Simulation summary

Calculations on the Ta-Al compound TaAl (Cmmm) with PET-OMAD-S (machine-learned potential) (remark: doubtful) yield a bulk modulus of 159 GPa. Calculations on VZrCN (P4/nmm) with MACE-MPA-0 (machine-learned potential) yield a bulk modulus of 261 GPa. With HSE06, we obtain for Mn2AlIn3 (Fmmm) a bulk modulus of 46 GPa. With r2SCAN, we obtain for SrS2 (strontium disulfide) (I4/mcm) a bulk modulus of 53 GPa.